{"formula": "Ge(001)-(2×1) with no spectator adsorbates around the reaction site", "case": "reaction AsH2* → AsH* + H* (decomposition of an adsorbed fragment; the group's H moves to a surface Ge atom that is bonded to its site, and its As atom bonds to a surface Ge atom that is bonded to its site) at neighbouring atoms of two dimers in one row (Ge-AsH2 and Ge-H), surface cell area 2.56 nm²", "xc": "r2SCAN+rVV10", "new H-Ge bond length in the product [Å]": 1.55, "new As-Ge bond length in the product [Å]": 2.48}